Computed values

| compound | symmetry | method | remark | result |
|---|---|---|---|---|
| HgCd2ZnS4 | Pmn21 | r²SCAN | - | magnetic moment 0.0 μB per atom |
| cubic TaN(100)/CaZrO<sub>3</sub>(100) interface | - | r2SCAN+rVV10 | - | shortest distance across 2.03 Å; interface dipole 0.216 eV |
| CaGeN2 | I-42d | r²SCAN | - | calculated band gap 3.3 eV |
| hexagonal GaN(10-10)/tetragonal HfO<sub>2</sub>(101) interface, fit 2 | - | r2SCAN+rVV10 | - | work of separation 1.62 J/m²; shortest distance across 1.92 Å; interface dipole 0.190 eV |
| interface between Ag(111) and Sn-terminated Zr<sub>2</sub>SnC(0001) | - | r2SCAN+rVV10 | - | work of separation 1.95 J/m²; work of adhesion (at most twice the metal's surface energy) 1.95 J/m²; contact angle 54.7 degrees; spacing 2.49 Å |
| CaS(100)/La<sub>2</sub>GeI<sub>2</sub>(0001) interface | - | r2SCAN+rVV10 with HSE06 band edges | - | valence offset (film less substrate) 0.0580 eV; conduction offset (film less substrate) 2.82 eV |
| NaF(100)/CsF(100) interface | - | r2SCAN+rVV10 | - | work of separation 0.243 J/m²; shortest distance across 2.36 Å; interface dipole 0.651 eV |
| ZnS(001) with a C<sub>49</sub>-TiSi<sub>2</sub> overlayer | - | r2SCAN with HSE06 band edges | this method failed a lab check: a barrier's change between two contacts on one III–V crystal; this method failed a lab check: a barrier's change between two nitrides or other such compounds on Si or Ge | electron barrier 1.30 eV; hole barrier 2.06 eV |
| YRu<sub>4</sub>Si<sub>2</sub> | P4<sub>2</sub>/mnm, No. 136 | r²SCAN | - | formation energy -0.6 eV per atom |
| ordered Na<sub>2</sub>Sr<sub>2</sub>Zr<sub>0.5</sub>Ti<sub>0.5</sub>O<sub>5</sub> | P4, No. 75 | r²SCAN | - | volume 14 Å³ per atom |
| InAs/In0.625Al0.0625Ga0.3125As0.75Sb0.25 on In0.75Al0.25As(001) | - | HSE06 with spin–orbit coupling | - | hole barrier from the first layer into the second -0.199 eV; calculated first layer's gap 0.316 eV |
| YCu<sub>5</sub>(0001)/CdF<sub>2</sub>(111) interface | - | r2SCAN+rVV10 | this method failed a lab check: work of separation | work of separation 1.54 J/m² |